First-principles data

Task: estimate the PET-MAD-S 1.6 (machine-learned potential) result for rhombohedral In<sub>3</sub>Al<sub>2</sub>As<sub>4</sub>Sb [R3m, rhombohedral].
Answer: ΔH<sub>f</sub> -0.38 eV/atom

Q: What does GGA-PBEsol give for monoclinic Ag<sub>2</sub>CdSnS<sub>4</sub> [Pm, monoclinic] (+4.5% uniaxial strain along [100])?
A: The strain energy E<sub>s</sub> is 8.905 meV/atom and the uniaxial tensile stress (negative in compression) is 2.752 GPa.

Task: estimate the optPBE-vdW result for tetragonal RbLiHgTe<sub>2</sub> [I-4m2, tetragonal].
Answer: directionally averaged hole effective mass (harmonic mean) 0.194 m₀

Task: estimate the r2SCAN meta-GGA result for In2BNP2 [Cm].
Answer: mean atomic volume 17.1 Å^3/atom

Task: estimate the HISS result for monoclinic Ti<sub>2</sub>MoC [C2/m, monoclinic].
Answer: density of states N(E) averaged over approximately E<sub>F</sub> ± 0.2 eV 0.400 states/eV per atom and mean Fermi speed 3.925 10⁵ m/s

Task: estimate the BEEF-vdW result for tetragonal Ba<sub>2</sub>RuRhPb<sub>2</sub> [P-4m2, tetragonal].
Answer: density of states N(E) averaged over approximately E<sub>F</sub> ± 0.2 eV 0.883 states/eV per atom, Voigt–Reuss–Hill shear modulus 16.39 GPa, Young's modulus (Voigt–Reuss–Hill average) 41.94 GPa, C<sub>11</sub> 73.24 GPa, C<sub>12</sub> 29.49 GPa and C<sub>13</sub> 16.42 GPa

Q: What does GGA-PBEsol give for monoclinic AuAlS<sub>2</sub> [P2/c, monoclinic]?
A: The mean atomic volume is 18.4 Å^3/atom.

Task: estimate the GGA-PBEsol result for monoclinic Na<sub>2</sub>HgSnSe<sub>2</sub>S<sub>2</sub> [C2, monoclinic].
Answer: density ρ 4.305 g/cm³, average distance from each atom to its closest neighbor 2.549 Å, cell length a 9.219 Å, cell length b 10.49 Å, cell length c 6.509 Å and lattice angle β of the conventional cell 134.0 °